Simulation summary

* Ta2CN (P4/mmm): r2SCAN Fermi-level DOS projected onto Ta 5d orbitals (per eV per Ta atom) 0.54, Fermi-level DOS projected onto C 2p orbitals (per eV per C atom) 0.15, Fermi-level DOS projected onto N 2p orbitals (per eV per N atom) 0.14
* Hf2TiPt9 (P4/mmm): r2SCAN CIELAB lightness L* 81, CIELAB a* (+ red, − green) 0.00, CIELAB b* (+ yellow, − blue) 0.00, CIE 1976 a,b chroma 0.00
* Sc2Zn3Al3 (Pm): r2SCAN Im ε_inter at ħω = 3 eV 14, Im ε_inter at ħω = 5 eV 11
* Ba2Ag3Zn4In (P-4m2): r2SCAN average atomic basin volume of barium from Bader analysis 27.4 Å^3, average atomic basin volume of silver from Bader analysis 25.7 Å^3, average atomic basin volume of zinc from Bader analysis 20.0 Å^3, average atomic basin volume of indium from Bader analysis 26.5 Å^3
* Ti5V8 (R-3m): r2SCAN average volume per atom 15.2 Å^3/atom
* Zr2Ru (P4/mmm): r2SCAN C11 282 GPa, C12 77.9 GPa, C13 87.5 GPa, C33 206 GPa, C44 65.9 GPa, C66 51.1 GPa
* Zr3NiRh2Zn3 (P-62m): r2SCAN magnitude of CQ(Zn) 1.65 MHz, highest pure quadrupole resonance frequency of zinc 0.480 MHz
* CoZn15 (P-6m2): r2SCAN average atomic basin volume of cobalt from Bader analysis 13.4 Å^3, average atomic basin volume of zinc from Bader analysis 13.7 Å^3